Computed values

r2SCAN molecular dynamics gives a recoiling Ge atom in SiGe (F-43m) (bonded to 4 Si, 144-atom cell at 0 K, kicked along [-0.08 -1 -0.75], 33° from pointing at a bonded neighbour, on a line that passes 0.6 Å from the Ge atom 3.9 Å ahead, one trajectory after a recoil of 51.4 eV) (remark: the atoms were still rearranging at a trajectory's end) a number of surviving Ge vacancies of 1, a number of surviving Si vacancies of 0.00, a number of displaced atoms remaining (interstitial, off-site or antisite) of 7, a N_repl (same-species replacements) of 1 and a final PKA displacement of 0.1 Å.